Within WC, BaSrCrNbO6 (space group F-43m) (remark: not the ground state; doubtful: it includes the strain energy of another functional's geometry) is found to have a ΔH_mix relative to Ba2CrNbO6 (Fm-3m) and Sr2CrNbO6 (Fm-3m) of 5.616 meV per atom.